Zn5S3Se2 (R3m), (11-20) surface, 5.8 Å film | DFT (PBEsol) | valence band maximum below the vacuum level: 6.0 eV
orthorhombic PtGe2 (platinum germanide) (Pnnm), (001) facet, film thickness 7.3 Å | DFT-LDA | work function Φ: 4.9 eV
Ti2W2Cu (Cm) | DFT (PBEsol) | DOS within ~0.4 eV of EF: 0.991 states/eV per atom
monoclinic CoNiAl2 intermetallic (P2_1), (001) facet, film thickness 13.7 Å | PET-OMat-S (machine-learned potential) | surface energy per unit area: 2.5 J/m^2
hexagonal BN (P-6m2), neutral V(N) (site 2 of 2), 36-atom supercell, B-rich conditions | r²SCAN+rVV10 | formation enthalpy: 5.6 eV
orthorhombic Ta2NbGe6 (tantalum niobium germanide) (C222) | r2SCAN meta-GGA | formation energy per atom: -0.2 eV per atom
tetragonal TiVCu3In3 intermetallic (P4mm) | DFT (PBEsol) | a: 4.252 angstrom | unit-cell edge length c: 7.066 angstrom
rhombohedral BiSbSeTe2 (R3m) | PET-OMat-S+D3(BJ) (machine-learned potential) | bulk modulus K: 44 GPa
(001)-oriented B27 TiSi surface, film thickness 7.4 Å | r2SCAN meta-GGA | surface energy per unit area: 2.6 J/m^2
VW2 intermetallic, (001)-oriented slab, slab thickness ca. 13 Å, Miller indices {110} in the underlying cubic lattice, Re substitution at the outermost W positions | DFT-LDA | work function Φ: 5.0 eV
tetragonal In8La6ICl (I4/m) | DFT (PBE) (remark: doubtful: it includes the strain energy of another functional's geometry) | formation energy per atom: -0.8 eV per atom
orthorhombic Nb2WMo intermetallic (Cmmm), (010) facet, film thickness 9.1 Å | DFT (PBEsol) | work function Φ: 4.6 eV
Ge3Si2C (Imm2), Bi substituting for Ge (next to 2 C), 16.7% Bi | PBE+D3(BJ) | DOS within ~0.4 eV of EF: 0.155 states/eV per atom
cubic InGa3Sb4 (indium gallium antimonide) (P-43m), neutral Li(i), 32-atom host supercell, chemical potentials taken from the elemental phases | r2SCAN meta-GGA (remark: doubtful: it includes the strain energy of another functional's geometry) | formation enthalpy: -0.6 eV
(100)-oriented orthorhombic In3PAsSb surface (Imm2), film thickness 10.9 Å | WC | valence band maximum below the vacuum level: 4.6 eV
monoclinic NbTe2 | DFT (PBEsol) | DOS within ~0.4 eV of EF: 0.401 states/eV per atom
WTe2 (tungsten telluride), 2D slab, at an in-plane biaxial strain of +1% | HSE06 hybrid DFT | valence band maximum below the vacuum level: 5.0 eV
monoclinic Al4GaInP4As2 (C2) | PET-OMAD-S (machine-learned potential) | mean atomic volume: 22 Å^3/atom
orthorhombic Pt2Zr2SiGe3 (Pmm2) | MACE-MPA-0 (machine-learned potential) | formation energy per atom: -0.6 eV per atom
(10-10)-oriented 4H-SiC surface, H-terminated 8.0 Å slab | HSE06 hybrid DFT | calculated smallest valence-to-conduction band gap at the same k-point: 3.767 eV; vs measured: bulk SiC (cubic, F-43m): smallest direct gap 6.0 eV (300 K)
trigonal MoTaSSe3 (P3m1), Br(S), substituted fraction x = 1/4 | DFT (PBE) | DOS within ~0.4 eV of EF: 0.486 states/eV per atom
(001)-oriented tetragonal Au surface (I4/mmm), film thickness 10.1 Å | DFT-LDA (remark: doubtful) | DOS within ~0.2 eV of EF: 0.263 states/eV per atom
Ga3NAs2 (Imm2), (100) surface, 5.7 Å film | DFT (PBE) | valence band maximum below the vacuum level: 5.1 eV
cubic K2MoCl6 (potassium molybdenum chloride) (Fm-3m), (111) facet, film thickness 5.6 Å | DFT (PBEsol) | calculated band gap Eg: 0.0 eV
orthorhombic SiCO4 (C222_1) | MACE-MPA-0 (machine-learned potential) | G_Hill: 61.81 GPa | Young's modulus E in the Hill approximation: 134.0 GPa
GaAs (P3m1), Al substituting for Ga, 1 in 18 | DFT (PBEsol) (remark: doubtful) | substitution energy: -0.2 eV
cubic KNaNiF6 (potassium sodium nickel fluoride) (F-43m) | DFT (PBE) (remark: doubtful: the cell and its end members may not have kept one structure) | formation energy referenced to the Fm-3m phases of K2NiF6 and Na2NiF6: 11.07 meV atom⁻¹
orthorhombic HfTiC (hafnium titanium carbide) (Cmmm), (100) facet, film thickness 3.5 Å | MACE-MPA-0 (machine-learned potential) | surface energy per unit area: 2.0 J/m^2
orthorhombic HfZr3O8 (hafnium zirconium oxide) (Amm2) | r2SCAN meta-GGA | static dielectric constant κ: 64
SiSSe (P1), P substituting for Se (site 1 of 4), 25% P | DFT (PBE) | net spin magnetic moment per cell: 1 μB | maximum spin magnetic moment on a single atom: 0.731 μB
1T-TaS2 | r²SCAN+D3(BJ) | DOS within ~0.4 eV of EF: 0.445 states/eV per atom
HgZn5Se6 (Pm) | PET-OMat-S (machine-learned potential) | formation energy per atom: -0.6 eV per atom